First-principles data

gas-phase reaction Si5H12 + H2O → Si(SiH3)3(OH) + SiH4 | transition-state theory on r²SCAN-D4//PBE0-D3(BJ) (remark: not checked against measurements; the barrier from the reactants' complex may be much higher) | base-10 logarithm of the per-molecule reaction rate in s⁻¹ at 200 °C and p(co-reactant) = 100 Pa: -15.0 | base-10 logarithm of the per-molecule reaction rate in s⁻¹ at 300 °C and p(co-reactant) = 100 Pa: -11.7 | base-10 logarithm of the per-molecule reaction rate in s⁻¹ at 400 °C and p(co-reactant) = 100 Pa: -9.3
gas-phase reaction Ag(iPr-amd) + H2O → Ag(OH) + HiPr-amd, iPr-amd: N,N'-diisopropylacetamidinato | transition-state theory on ωB97M-V//PBE0-D3(BJ) (remark: not checked against measurements; the saddle lies below the separated products; the reactants first form a complex; the barrier from the reactants' complex may be much higher) | base-10 logarithm of the per-molecule reaction rate in s⁻¹ at 200 °C and p(co-reactant) = 100 Pa: 2.1 | base-10 logarithm of the per-molecule reaction rate in s⁻¹ at 300 °C and p(co-reactant) = 100 Pa: 3.1 | base-10 logarithm of the per-molecule reaction rate in s⁻¹ at 400 °C and p(co-reactant) = 100 Pa: 3.8
gas-phase reaction V(OiPr)4 + H2O → V(OH)(OiPr)3 + iPrOH | transition-state theory on PBE0-D3(BJ) (remark: not checked against measurements; the saddle lies below the separated products; the barrier from the reactants' complex may be much higher) | base-10 logarithm of the per-molecule reaction rate in s⁻¹ at 200 °C and p(co-reactant) = 100 Pa: -0.4 | base-10 logarithm of the per-molecule reaction rate in s⁻¹ at 300 °C and p(co-reactant) = 100 Pa: 0.0 | base-10 logarithm of the per-molecule reaction rate in s⁻¹ at 400 °C and p(co-reactant) = 100 Pa: 0.3
gas-phase reaction Rh(Me-amd)(CO)2 + NH3 → Rh(NH2)(CO)2 + HMe-amd, Me-amd: N,N'-dimethylacetamidinato | transition-state theory on ωB97M(2)//PBE0-D3(BJ) (remark: not checked against measurements; the saddle lies below the separated products; the reactants first form a complex; the barrier from the reactants' complex may be much higher) | base-10 logarithm of the per-molecule reaction rate in s⁻¹ at 200 °C and p(co-reactant) = 100 Pa: -7.1 | base-10 logarithm of the per-molecule reaction rate in s⁻¹ at 300 °C and p(co-reactant) = 100 Pa: -4.3 | base-10 logarithm of the per-molecule reaction rate in s⁻¹ at 400 °C and p(co-reactant) = 100 Pa: -2.3
the gas-phase reaction Y(EtCp)3 + HF → Y(EtCp)2F + EtCpH | transition-state theory on r²SCAN-D4//PBE0-D3(BJ) (remark: not checked against measurements; the reactants first form a complex; the barrier from the reactants' complex may be much higher) | base-10 logarithm of the per-molecule reaction rate in s⁻¹ at 300 °C and p(co-reactant) = 100 Pa: 6.5 | base-10 logarithm of the per-molecule reaction rate in s⁻¹ at 400 °C and p(co-reactant) = 100 Pa: 5.9
gas-phase reaction Sn(iPr)(NMe2)3 + H2O → Sn(NMe2)3(OH) + C3H8 | transition-state theory on PBE0-D3(BJ) (remark: not checked against measurements; the barrier from the reactants' complex may be much higher) | base-10 logarithm of the per-molecule reaction rate in s⁻¹ at 200 °C and p(co-reactant) = 100 Pa: -12.4 | base-10 logarithm of the per-molecule reaction rate in s⁻¹ at 300 °C and p(co-reactant) = 100 Pa: -9.8 | base-10 logarithm of the per-molecule reaction rate in s⁻¹ at 400 °C and p(co-reactant) = 100 Pa: -7.9
gas-phase reaction Nb(NEtMe)5 + H2O → Nb(NEtMe)4(OH) + HNEtMe | transition-state theory on ωB97M(2)//PBE0-D3(BJ) (remark: not checked against measurements; the reactants first form a complex; the barrier from the reactants' complex may be much higher) | base-10 logarithm of the per-molecule reaction rate in s⁻¹ at 200 °C and p(co-reactant) = 100 Pa: 1.8 | base-10 logarithm of the per-molecule reaction rate in s⁻¹ at 300 °C and p(co-reactant) = 100 Pa: 1.8 | base-10 logarithm of the per-molecule reaction rate in s⁻¹ at 400 °C and p(co-reactant) = 100 Pa: 1.9
gas-phase reaction RuCp(dmpd) + H2 → RuCpH + Hdmpd, dmpd: 2,4-dimethylpentadienyl | transition-state theory on ωB97M-V//PBE0-D3(BJ) (remark: not checked against measurements; the saddle lies below the separated products; unsure, as CCSD(T) disagrees; oxidative addition wasn't searched) | base-10 logarithm of the per-molecule reaction rate in s⁻¹ at 200 °C and p(co-reactant) = 100 Pa: -17.4 | base-10 logarithm of the per-molecule reaction rate in s⁻¹ at 300 °C and p(co-reactant) = 100 Pa: -13.5 | base-10 logarithm of the per-molecule reaction rate in s⁻¹ at 400 °C and p(co-reactant) = 100 Pa: -10.9